Calculated properties

1. Cs3B6H12Se4Br (P63mc), B on Se's site, site 6c at 0.23 0.77 0.6, in equilibrium with the phases into which the crystal would decompose: r²SCAN with HSE06 band edges formation energy with the Fermi level at midgap 2.40 eV
2. perovskite KMgF3 (Pm-3m), Ba on K's site, in the growth that favours it most: r²SCAN with HSE06 band edges (remark: further charges may be stable) formation energy with the Fermi level at midgap -2.19 eV
3. LiAsSe2 (Cc, No. 9), point defect N(Se), 4a site, fractional coordinates 0.26, 0.29, 0.28, growth limit where the defect forms most readily: r²SCAN with HSE06 band edges formation energy with the Fermi level at midgap 2.54 eV
4. rutile GeO2 (P42/mnm, No. 136), point defect S(O), Δμ at the growth limit of lowest defect ΔHf: r²SCAN with HSE06 band edges (remark: further charges may be stable) formation energy with the Fermi level at midgap 3.98 eV